Computed values

Formula  Space group  System  Method  Remark  Result
Ga4PbSi  R3m  As_Pb defect, 1 of 4 replaced  AM05  doubtful: it includes the strain energy of another functional's geometry  substitution energy -0.44 eV
Fe7Co  Im-3m  Ni_Co defect, 1 of 4 replaced  MACE-MPA-0 (machine-learned potential)  -  substitution energy 0.23 eV
BiScSTe2  R3m  sheet, 1 layer  DFT-PBEsol  -  mean electron mass 0.15 m_e
TaSiC2  P3m1  In_Ta defect (site 1 of 4), 1 of 12 replaced  DFT-PBE  doubtful: the average over energy may be far from the value at the Fermi level itself, and can even change the other way  density of states within about 0.4 eV of the Fermi level 0.202 states/eV per atom
delafossite CuInO2(11-20) surface  R-3m  10.1 Å thick film  DFT-PBE  -  electron affinity 4.42 eV
W2MoSi4Ge2  C2  -  DFT-PBE  -  energy of mixing from W2MoSi6 and W2MoGe6 in the C222 structure 35.83 meV/atom
Li2MgPb(0001) surface  P6_3/mmc  17.3 Å thick film  DFT (LDA)  doubtful: it includes the strain energy of another functional's geometry  surface energy 0.38 J/m2
Cs2SnBr3Cl3  Fmm2  -  DFT (LDA)  doubtful  hole mass (harmonic mean over directions) 0.871 m_e
In2TeSe  R3m  nanosheet, 1 layer thick  DFT (LDA)  -  computed smallest direct gap 1.018 eV
MgZn2Te3  P3m1  As_Te defect (next to 4 Zn), 1 of 12 replaced  DFT-PBEsol  -  lattice constant a 4.317 Å; lattice constant c 10.80 Å; mean distance from the doped site to its 4 nearest neighbours 2.425 Å; change in volume per atom -2.133 %
W  Im-3m  neutral O_i defect, supercell of 32 atoms  DFT-PBE  -  density of states within about 0.4 eV of the Fermi level 0.484 states/eV per atom
Si(001) surface  C2/m  17.3-Å-thick slab passivated with hydrogen  DFT (LDA)  -  ionization energy 4.97 eV